Calculated properties

Crystal  Case  Method  Remark  Infrared intensity (per cell, summed over both in-plane directions) [km/mol]
α-cristobalite SiO₂(101) with a single-silanol density of 4.9 nm⁻²  band of the Si-O stretch of OH bonded to Si (mixed with the bend of OH bonded to Si; motion of the slab's own bonds; the higher in wavenumber of 2 such; 2 modes per cell) at the reacting site before the step O-SiMe3* + AlMe2(OiPr) → O-AlMe(OiPr)* + SiMe4 (earlier: SiMe3(NMe2) binds at O-H and loses NMe2 as HNMe2), cell covering 1.6 square nanometres  DFT (PBEsol)  not checked against measurements; rough, from few k-points  150